Calculated properties

compound; symmetry; method; result
monoclinic C6H6Cl2FeN2S2; No. 15; r2SCAN+rVV10; "conduction-band density-of-states effective mass 14 m0; conduction band effective density of states Nc at room temperature 1.3e+21 per cm³; energy separation to the next conduction band of the same spin 0.00 eV; hole density-of-states effective mass 21 m0; Nv at room temperature 2.4e+21 per cm³; valence-band separation Ev1 − Ev2 within the VBM spin channel 0.00 eV"
triclinic Ag2O7W2; No. 2; r²SCAN; "conduction-band density-of-states effective mass 3.1 m0; conduction band effective density of states Nc at room temperature 1.4e+20 per cm³; energy difference between the first and second conduction bands 0.68 eV; valence-band hole effective mass 2.7 m0; hole density-of-states effective mass 4.5 m0; Nv at room temperature 2.4e+20 per cm³"
monoclinic CaO11P4; No. 14; r²SCAN; "conduction-band density-of-states effective mass 0.59 m0; conduction band effective density of states Nc at room temperature 1.1e+19 per cm³; energy difference between the first and second conduction bands 0.68 eV; hole density-of-states effective mass 24 m0; Nv at room temperature 3e+21 per cm³; energy offset between the first and second valence bands 0.00 eV"
monoclinic AgO8S2Ti; No. 12; r2SCAN+U; "conduction-band density-of-states effective mass 16 m0; conduction band effective density of states Nc at room temperature 1.7e+21 per cm³; energy separation to the next conduction band of the same spin 0.00 eV; valence-band hole effective mass 36 m0; hole density-of-states effective mass 17 m0; Nv at room temperature 1.8e+21 per cm³"
monoclinic IrO6SrV; No. 5; r²SCAN; "conduction-band density-of-states effective mass 17 m0; conduction band effective density of states Nc at room temperature 1.8e+21 per cm³; energy separation to the next conduction band of the same spin 0.01 eV; valence-band hole effective mass 15 m0; hole density-of-states effective mass 14 m0; Nv at room temperature 1.3e+21 per cm³"
tetragonal AlCa2O6Ta; No. 99; r²SCAN; "conduction-band density-of-states effective mass 1.9 m0; conduction band effective density of states Nc at room temperature 6.4e+19 per cm³; energy difference between the first and second conduction bands 0.00 eV; valence-band hole effective mass 2.8 m0; hole density-of-states effective mass 7.3 m0; Nv at room temperature 4.9e+20 per cm³"
orthorhombic La3N2Sb; No. 59; r²SCAN; "conduction-band density-of-states effective mass 0.29 m0; conduction band effective density of states Nc at room temperature 4e+18 per cm³; energy difference between the first and second conduction bands 0.19 eV; valence-band hole effective mass 0.31 m0; hole density-of-states effective mass 0.47 m0; Nv at room temperature 8.2e+18 per cm³"
monoclinic K2SbTe4Y; No. 10; r2SCAN+rVV10; "conduction-band density-of-states effective mass 0.33 m0; conduction band effective density of states Nc at room temperature 4.7e+18 per cm³; energy difference between the first and second conduction bands 0.62 eV; valence-band hole effective mass 0.91 m0; hole density-of-states effective mass 2.3 m0; Nv at room temperature 8.7e+19 per cm³"
Ba5As4; Cmce; r2SCAN+rVV10; "conduction-band density-of-states effective mass 7.3 m0; conduction band effective density of states Nc at room temperature 5e+20 per cm³; energy difference between the first and second conduction bands 0.00 eV; valence-band hole effective mass 0.77 m0; hole density-of-states effective mass 0.92 m0; Nv at room temperature 2.2e+19 per cm³"
rhombohedral O6ScY3; No. 148; r²SCAN; "conduction-band density-of-states effective mass 0.62 m0; conduction band effective density of states Nc at room temperature 1.2e+19 per cm³; energy difference between the first and second conduction bands 0.12 eV; valence-band hole effective mass 5.8 m0; hole density-of-states effective mass 11 m0; Nv at room temperature 9.5e+20 per cm³"
rhombohedral B2O6TiTl2; No. 166; r2SCAN+rVV10; "conduction-band density-of-states effective mass 2.6 m0; conduction band effective density of states Nc at room temperature 1e+20 per cm³; energy difference between the first and second conduction bands 0.30 eV; valence-band hole effective mass 2.2 m0; hole density-of-states effective mass 4.1 m0; Nv at room temperature 2e+20 per cm³"
orthorhombic Lu2O5Ti; No. 63; r²SCAN; "conduction-band density-of-states effective mass 11 m0; conduction band effective density of states Nc at room temperature 9.1e+20 per cm³; energy difference between the first and second conduction bands 0.00 eV; valence-band hole effective mass 1.8 m0; hole density-of-states effective mass 2.7 m0; Nv at room temperature 1.1e+20 per cm³"
Ba3Ti4Ta4O21; C2/c; r²SCAN; "conduction-band density-of-states effective mass 0.82 m0; conduction band effective density of states Nc at room temperature 1.8e+19 per cm³; energy difference between the first and second conduction bands 0.37 eV; valence-band hole effective mass 4.3 m0; hole density-of-states effective mass 4.1 m0; Nv at room temperature 2.1e+20 per cm³"
Cs2Li4BiAs; Pmm2; r2SCAN+rVV10; "conduction-band density-of-states effective mass 0.23 m0; conduction band effective density of states Nc at room temperature 2.7e+18 per cm³; energy difference between the first and second conduction bands 0.56 eV; valence-band hole effective mass 0.43 m0; hole density-of-states effective mass 1.0 m0; Nv at room temperature 2.7e+19 per cm³"
triclinic CaFe2O12Se4; No. 1; r2SCAN+U; "conduction-band density-of-states effective mass 22 m0; conduction band effective density of states Nc at room temperature 2.6e+21 per cm³; energy separation to the next conduction band of the same spin 0.06 eV; valence-band hole effective mass 4.5 m0; hole density-of-states effective mass 5.2 m0; Nv at room temperature 3e+20 per cm³"
rhombohedral B7Co3IO13; No. 161; r2SCAN+U; "conduction-band density-of-states effective mass 18 m0; conduction band effective density of states Nc at room temperature 1.9e+21 per cm³; energy separation to the next conduction band of the same spin 0.00 eV; valence-band hole effective mass 9.1 m0; hole density-of-states effective mass 14 m0; Nv at room temperature 1.3e+21 per cm³"
triclinic C10H13NO5; No. 2; r2SCAN+rVV10; "conduction-band density-of-states effective mass 4.9 m0; conduction band effective density of states Nc at room temperature 2.7e+20 per cm³; energy difference between the first and second conduction bands 0.08 eV; valence-band hole effective mass 6.4 m0; hole density-of-states effective mass 6.5 m0; Nv at room temperature 4.1e+20 per cm³"
rhombohedral Ag3CuS2; No. 166; r2SCAN+rVV10; "conduction-band density-of-states effective mass 0.42 m0; conduction band effective density of states Nc at room temperature 6.7e+18 per cm³; energy difference between the first and second conduction bands 0.41 eV; valence-band hole effective mass 0.75 m0; hole density-of-states effective mass 2.2 m0; Nv at room temperature 8.2e+19 per cm³"
monoclinic C4H6N6O; No. 9; r2SCAN+rVV10; "conduction-band density-of-states effective mass 9.1 m0; conduction band effective density of states Nc at room temperature 6.9e+20 per cm³; energy difference between the first and second conduction bands 0.00 eV; valence-band hole effective mass 3.4 m0; hole density-of-states effective mass 6.4 m0; Nv at room temperature 4e+20 per cm³"
monoclinic CeK2SbSe4; No. 10; r2SCAN+rVV10; "conduction-band density-of-states effective mass 0.61 m0; conduction band effective density of states Nc at room temperature 1.2e+19 per cm³; energy separation to the next conduction band of the same spin 0.50 eV; hole density-of-states effective mass 26 m0; Nv at room temperature 3.3e+21 per cm³; valence-band separation Ev1 − Ev2 within the VBM spin channel 1.12 eV"
triclinic Br2Cs2I4U; No. 2; r2SCAN+U; "conduction-band density-of-states effective mass 10 m0; conduction band effective density of states Nc at room temperature 8.5e+20 per cm³; energy separation to the next conduction band of the same spin 0.25 eV; absolute energy difference between the majority- and minority-spin conduction band edges 1.07 eV; valence-band hole effective mass 3.3 m0; hole density-of-states effective mass 2.1 m0"
trigonal BaPaS6Ta; No. 163; r2SCAN+rVV10; "conduction-band density-of-states effective mass 14 m0; conduction band effective density of states Nc at room temperature 1.3e+21 per cm³; energy difference between the first and second conduction bands 0.00 eV; valence-band hole effective mass 1.5 m0; hole density-of-states effective mass 1.5 m0; Nv at room temperature 4.4e+19 per cm³"
orthorhombic BeCsTe3Y; No. 63; r2SCAN+rVV10; "conduction-band density-of-states effective mass 0.73 m0; conduction band effective density of states Nc at room temperature 1.6e+19 per cm³; energy difference between the first and second conduction bands 0.25 eV; valence-band hole effective mass 0.46 m0; hole density-of-states effective mass 0.83 m0; Nv at room temperature 1.9e+19 per cm³"
cubic FGe2NSr6; No. 225; r2SCAN+rVV10; "conduction-band density-of-states effective mass 0.26 m0; conduction band effective density of states Nc at room temperature 3.3e+18 per cm³; energy difference between the first and second conduction bands 0.00 eV; valence-band hole effective mass 0.087 m0; hole density-of-states effective mass 0.32 m0; Nv at room temperature 4.5e+18 per cm³"